Computed values

| formula | symmetry | system | functional | remark | substitution energy E_sub [eV] |
|---|---|---|---|---|---|
| Cu2Sr2SSeF2 | P4mm | substitutional Mn on the Cu site (Mn_Cu), substituted fraction x = 1/8 | HSE06 hybrid DFT | doubtful: it includes the strain energy of another functional's geometry | 0.93 |
| GeBi4Te7 | P-3m1 | Si substituting for Te (site 2 of 4), 1 in 21 | rMS-RPBEl | doubtful: it includes the strain energy of another functional's geometry | 2.52 |
| Y3C | Immm | substitutional Ca on the Y site (Ca_Y) (site 1 of 2), substituted fraction x = 1/27 | HSE06 hybrid DFT | - | 0.58 |
| Al4Ga3ZnSr2 | P-4m2 | substitutional Cd on the Ga site (Cd_Ga) (4-fold site), substituted fraction x = 1/12 | r2SCAN meta-GGA | - | 0.51 |
| Mg6InSn | P4/mmm | Pb substituting for In, 1 in 8 | SevenNet-0 (machine-learned potential) | - | 0.12 |
| tetradymite-type Sb2SeTe2 | R-3m | Pb substituting for Sb, 1 in 14 | r2SCAN+rVV10 | - | -0.36 |
| GaSBr | Pmn21 | substitutional Al on the Ga site (Al_Ga), substituted fraction x = 1/8 | rVV10 | - | -1.15 |
| NiCo3 | P63/mmc | substitutional Pt on the Ni site (Pt_Ni), substituted fraction x = 1/6 | DFT (PBEsol) | - | -0.04 |
| VHf3C4 | Pm-3m | substitutional Zr on the Hf site (Zr_Hf), substituted fraction x = 1/12 | BEEF-vdW | doubtful: it includes the strain energy of another functional's geometry | 0.26 |
| SnGe2Si5 | Pm | substitutional C on the Ge site (C_Ge) (next to 3 Si and 1 Sn), substituted fraction x = 1/8 | DFT (PBEsol) | - | 1.44 |
| Al2Rh3Fe | P4/mmm | substitutional Ni on the Fe site (Ni_Fe), substituted fraction x = 1/4 | DFT-LDA | doubtful: it includes the strain energy of another functional's geometry | -0.06 |
| Al4Zn3La2Mg | C222 | substitutional Sn on the Al site (Sn_Al) (site 1 of 3), substituted fraction x = 1/12 | r2SCAN meta-GGA | - | 0.09 |